DFT results

Calculations on a Ca-on-Ga substitution in GaN (charge 0, spin 1/2, about Cs symmetry, nucleus: Ga with 4 N at 1.93 to 1.95 Å, 4.67 Å from the atom with the most spin, mean of 2 alike) with HSE06 (remark: the isotropic part lacks core polarization) yield a principal value of A(⁶⁹Ga) closest to zero of -0.06 MHz, a middle principal value of A(⁶⁹Ga) by magnitude of -9.01 MHz and a ⁶⁹Ga principal hyperfine coupling constant (largest in magnitude) of -9.21 MHz.
With HSE06, we obtain for Ca on Ga's site next to F on O's site in beta-Ga2O3 in C2/m (charge +1, spin 1/2, on the O site with 3 Ga at a mean 1.91 Å and the Ga site with 6 O at a mean 2.00 Å, about C1 symmetry, nucleus: Ga with 6 O at 1.94 to 2.08 Å, 4.4 Å from the atom with the most spin) (remark: the isotropic part lacks core polarization) a principal value of A(⁶⁹Ga) closest to zero of -8.19 MHz, a middle principal value of A(⁶⁹Ga) by magnitude of -10.4 MHz and a ⁶⁹Ga principal hyperfine coupling constant (largest in magnitude) of -10.7 MHz.